First-principles data

Formula & Method & Remark & Thermodynamic threshold energy at 0 K [eV] \\
\hline
reaction GeH$_{3}$(CH=CH2)(g) + e⁻ → GeH$_{3}$⁻(g) + C$_{2}$H$_{3}$(g) & CCSD(T)//ωB97X-D3(BJ) & not checked against measurements & 2.05 \\